| Crystal | Case | Theory | Remark | Trap energy E_T − E_V for the -1/-2 transition, with respect to the Si0.75Ge0.25 valence band [eV] |
|---|---|---|---|---|
| vacant Ge site near the interface between a SiO2 layer and the underlying Si0.75Ge0.25(001) held at the in-plane lattice constant of Si | 2.1 Å into Si0.75Ge0.25 from interface no. 1, site having 1 Ge and 3 Si atoms as bonding partners | TASK | one site in one model; a metastable level in HSE06; a lower state of another sort isn't counted; the same calculation in HSE06 missed its lab check | 0.62 |